DFT results

[DFT-r2SCAN] orthorhombic MgCr2V2S8 (Imm2), element: S: mean screening shift of the S 2p3/2 core level = 0.16 eV